DFT results

Q: What does ωB97X-D3(BJ) give for gaseous [(InCl3)2]⁺ (doublet, cation of: indium trichloride dimer)?
A: The d(In–In) is 3.312 Å and the minimum In-Cl distance is 2.242 Å.